First-principles data

Within PBEsol, CuFeHf<sub>2</sub> (space group P4/mmm) is found to have an elastic constant C<sub>12</sub> of 109.1 GPa, an elastic constant C<sub>13</sub> of 142.0 GPa, an elastic constant C<sub>33</sub> of 205.5 GPa, an elastic constant C<sub>44</sub> of 48.66 GPa, a highest spin moment of any atom of 0.252 Bohr magnetons and a Poisson's ratio (Hill) of 0.370.

a (110)-oriented ordered Ba<sub>0.75</sub>Ca<sub>0.25</sub> surface (space group P4/mmm) (13.5 Å film) was studied in optB88-vdW, where its density of states N(E) averaged over approximately E<sub>F</sub> ± 0.2 eV equals 1.566 states/eV per atom.

Within r²SCAN+SOC, MoPd9Ag2 (space group P4/mmm) is found to have a density of states N(E) averaged over approximately E<sub>F</sub> ± 0.4 eV of 0.912 states/eV per atom.

Within HSE06, the Bi<sub>Si</sub> defect (site 4 of 5) in Si<sub>5</sub>C<sub>7</sub> (space group Pmm2) (1 in 20) is found to have a density of states N(E) averaged over approximately E<sub>F</sub> ± 0.4 eV of 0.117 states/eV per atom.